First-principles data

Mo2Al (space group P-3m1), neutral Al vacancy, 27-atom cell, Al-rich
functional: LDA
remark: doubtful: it includes the strain energy of another functional's geometry
formation energy E_f: 3.12 eV

orthorhombic InGa5Al2N8 (space group C222, #21), neutral Ga_Al center, 32-atom host supercell, chemical potentials taken from the elemental phases
functional: r2SCAN
formation energy E_f: 1.92 eV

tetragonal Ca2Pt4CuGe3 (space group P-4m2, #115), neutral V_Pt center (site 3 of 3), 30-atom host supercell, chemical potentials taken from the elemental phases
functional: r²SCAN+SOC
remark: doubtful: it includes the strain energy of another functional's geometry
formation energy E_f: 1.49 eV

Y3Sc2In3N8 (space group Cm), neutral N vacancy (site 8 of 8), 32-atom cell, from the pure elements
functional: MACE-MPA-0 (machine-learned potential)
formation energy E_f: 2.04 eV

tetragonal RuCuAl4 (space group P4/mmm, #123), neutral Cu_Ru center, 24-atom host supercell, chemical potentials taken from the elemental phases
functional: MACE-MPA-0 (machine-learned potential)
formation energy E_f: 0.58 eV

cubic CaLaCo4 (space group F-43m, #216), neutral La_Ca center, 24-atom host supercell, chemical potentials taken from the elemental phases
functional: PBEsol
formation energy E_f: -0.65 eV

TaSn3SSe7 (space group Pm), neutral O interstitial, 24-atom cell, from the pure elements
functional: rVV10
formation energy E_f: -1.41 eV

Sr3Zn8Ga3 (space group P-1), neutral Zn vacancy (9-fold site), 28-atom cell, from the pure elements
functional: PBEsol
remark: doubtful: a label or description may not fit the structure that was computed
formation energy E_f: 0.62 eV

V6IrGa (space group Pm-3), neutral V vacancy, 32-atom cell, from the pure elements
functional: PET-OMAD-S (machine-learned potential)
formation energy E_f: 2.56 eV

tetragonal Mg2ScPd3 (space group P4/mmm, #123), neutral V_Mg center, 48-atom host supercell, chemical potentials taken from the elemental phases
functional: MS-PBEl
remark: doubtful: it includes the strain energy of another functional's geometry
formation energy E_f: 2.38 eV

trigonal Nb2W2MoC5 (space group P3m1, #156), neutral V_Mo center, 40-atom host supercell, chemical potentials taken from the elemental phases
functional: PET-MAD-S 1.6 (machine-learned potential)
formation energy E_f: 5.84 eV

tetragonal LaAl2Si2 (space group I4/mmm, #139), neutral Si_Al center, 45-atom host supercell, chemical potentials taken from the elemental phases
functional: r2SCAN
formation energy E_f: 1.15 eV

tetragonal YPt9Ga2 (space group P4/mmm, #123), neutral V_Ga center, 24-atom host supercell, chemical potentials taken from the elemental phases
functional: HSE06
remark: doubtful: it includes the strain energy of another functional's geometry
formation energy E_f: 3.31 eV

Ca3Pd2Ga3Ge (space group P31m), neutral Ge-on-Ga antisite, 27-atom cell, from the pure elements
functional: HSE06
remark: doubtful: it includes the strain energy of another functional's geometry
formation energy E_f: 0.22 eV

tetragonal Rb2CaMgBi2 (space group P-4m2, #115), neutral Rb_Ca center, 24-atom host supercell, chemical potentials taken from the elemental phases
functional: SCAN+rVV10
remark: doubtful: it includes the strain energy of another functional's geometry
formation energy E_f: 2.49 eV

monoclinic Na2TlAs (space group P2_1/m, #11), neutral Na_Tl center, 32-atom host supercell, chemical potentials taken from the elemental phases
functional: r2SCAN
formation energy E_f: -0.18 eV